[r²SCAN+rVV10] Co adatom on Ru(0001) (remark: this method missed its lab check on barriers): hopping diffusion barrier E_hop along the lowest-barrier direction = 0.190 eV
[DFT-r2SCAN] amorphous InGaZnO4 (cooled at 270 K/ps), O atom (bonded to 2 Ga and 1 Zn; 3.41 Å from the defect) at an O vacancy holding one H (charge -1; as H on metal; the missing O was bonded to 1 In and 3 Zn; nearest metals In at 1.6 Å, In at 1.8 Å, Zn at 2.0 Å, Zn at 3.6 Å and In at 3.9 Å) (remark: not checked against measurements; a learned potential made the glass; metals trap two of the electrons, and in HSE06 such forms are almost never as stable as charge +1; includes a lasting rearrangement of the glass; without the cell's charged background, about 0.2 eV higher per unit of positive charge; with the core hole its sign may differ): initial-state contribution to the O 1s binding energy shift from the average over O atoms in the defect-free film = -0.40 eV, O 1s binding energy shift without final-state effects, relative to the same atom in the absence of the defect = -0.02 eV
[optB88-vdW//rev-vdW-DF2] SiClF3 bound to the silicon-terminated (10-11) face of hexagonal-phase MoSi2 (remark: the same calculation in rev-vdW-DF2 missed its lab check on binding energies): G_ads (harmonic), 10 Pa, 200 °C = 0.79 eV, G_ads (harmonic), 10 Pa, 300 °C = 1.02 eV, G_ads (harmonic), 10 Pa, 400 °C = 1.24 eV
[scalar-relativistic r²SCAN] isolated neutral Li–Hf atom pair, pair potential normalized to the Coulomb repulsion of the bare nuclei, lowest electronic state obtained (remark: not checked against measurements; lacks spin-orbit coupling, which matters here): screening function at r = 1.3 Å = 0.00377, screening function at r = 1.4 Å = 0.00278, screening function at r = 1.5 Å = 0.00209, screening function at r = 1.6 Å = 0.00159, screening function at r = 1.8 Å = 0.000858, screening function at r = 2 Å = 0.000308
[PBE0-D3(BJ)//ωB97X-D3(BJ)] dissociative ionization of gaseous Ba(OH)2 to Ba(OH)⁺ + OH + 2e⁻ by electron impact (remark: not checked against measurements): 0 K thermochemical threshold energy = 8.85 eV
[harmonic transition-state theory on RPBE//rev-vdW-DF2] the reaction SiH3* → SiH2* + H* on Si-terminated CoSi2(111): log10(k_f/s⁻¹) at 200 °C = 9.5, log10(k_f/s⁻¹) at 300 °C = 10.0, log10(k_f/s⁻¹) at 400 °C = 10.3, lg(k_rev/s⁻¹) at 300 °C, site-normalised, unit coverages = 7.9
[r²SCAN+rVV10] vacuum-separated HfO2 (001) slab containing 6 cation planes and constructed from the non-centrosymmetric orthorhombic structure (space group Pca2_1), polar axis along c, 1×2 supercell (52 Å²) with 2 OH⁻ adsorbed on the positive surface and 2 H⁺ on the negative surface, 1 Be substituting for Hf and 1 oxygen vacancy, dopants in the outermost cation layer of the negative polar surface (remark: not checked against measurements; includes a lasting rearrangement of the host): average effective coordination number of Be = 2.9, average Be–ligand distance in the first coordination shell = 1.538 Å, average Bader effective charge of Be = 1.72 e, d_min(Be–V_O) = 2.23 Å, bond-vector change averaged over bonds far from the dopants = 0.01 Å
[rev-vdW-DF2] the reaction CH3CH(CH)NC(CH3)NCH(CH)CH3* → CH3CH(C)NC(CH3)NCH(CH)CH3* + H* on Co(0001) (remark: this method missed its lab check): barrier height from the adsorbed reactant to the transition state = 0.48 eV
[DFT-PBEsol] polar orthorhombic (Pca21) HfO2 with Ba on 3.12% of the cation sites and compensating vacancies on 1.56% of the O sites, (001)-oriented film, ε = +2% (biaxial), one Hf31BaO63 special quasirandom structure, monodomain, x1 along the long cell axis, x3 along P referenced to fluorite (remark: not checked against measurements): elastic stiffness coefficient c44 (Voigt notation) = 81 GPa, elastic stiffness coefficient c55 (Voigt notation) = 63 GPa, elastic stiffness coefficient c66 (Voigt notation) = 97 GPa
[DFT-r2SCAN] amorphous In-Ga-Zn oxide (In:Ga:Zn = 10:1:1), In atom (bonded to 5 O; 3.70 Å from the defect) at interstitial H (charge -1; as a hydroxyl; nearest metals In at 2.4 Å, In at 2.5 Å, In at 2.6 Å, In at 2.9 Å and In at 3.1 Å) (remark: such values missed their lab check, which had only other elements; a learned potential made the glass; it may ionize in a larger cell; metals trap two of the electrons, and in HSE06 such forms are almost never as stable as charge +1): ¹¹⁵In quadrupole coupling C_Q (eQV_zz/h) = 130 MHz, EFG asymmetry parameter η = 0.43
[r²SCAN+rVV10] Ce-substituted Pca2₁ Hf0.25Zr0.75O2, 6.25% of cation sites, stress-free, Zr23Hf7Ce2O64 SQS supercell, one configuration: mean static relative permittivity at constant strain = 25.2, ε_a at fixed strain (static, long axis) = 21.7, clamped static relative permittivity along b = 26.9, static dielectric constant along the polar c axis at fixed strain = 27.1
[optB88-vdW//rev-vdW-DF2] reaction Ti(Cp)* + H* → Ti* + CpH* on Al-terminated Al3Ti(110) (remark: the same calculation in rev-vdW-DF2 missed its lab check; the saddle is only one stage's, and another may be higher; DFT didn't follow the whole path): E_TS − E_IS, with the reactants adsorbed separately as the initial state = 2.76 eV
[ωB97M-V//ωB97X-D3(BJ)] gas-phase dissociation Ge(iPr)Cl3⁺ → GeCl3⁺ + iPr (remark: not checked against measurements): reaction energy for dissociation at 0 K = 1.90 eV
[r²SCAN+rVV10] Si(110) surface with each topmost Si atom bonded to one H atom, etch step (*Si)(*SiH)2SiH + H2O(g) → (*Si)(*SiH)SiH(OH) + *SiH2 (H2O breaking the Si-Si chain bond), cell area 1.25 nm²: newly formed Si–O bond distance in the product state = 1.67 Å, newly formed Si–H bond distance in the product state = 1.49 Å
[r²SCAN+rVV10] YF3(010), ligand transfer F* + Hhfac → hfac* + HF, which hands hfac to a top Y atom (originally bonded to 8 F), 1.66 nm² cell (remark: not checked against measurements): E_ads before reaction (negative = bound) = -1.27 eV, ΔE from separated reactants to adsorbed products, prior to desorption = -0.70 eV, net reaction energy including product desorption, relative to the separated reactants, for the lowest-energy surface form found = -0.30 eV
[DFT-r2SCAN] a-InGaZnO (In:Ga:Zn = 3:2:1), O atom (bonded to 1 In, 1 Ga and 1 Zn; 3.27 Å from the defect) at interstitial H (charge -1; as a hydroxyl; nearest metals Zn at 2.5 Å, Ga at 2.5 Å, In at 2.7 Å, In at 2.8 Å and Ga at 3.0 Å) (remark: such values missed their lab check; a learned potential made the glass; metals trap two of the electrons, and in HSE06 such forms are almost never as stable as charge +1): nuclear quadrupole coupling constant C_Q of ¹⁷O = 4.45 MHz, EFG asymmetry parameter η = 0.37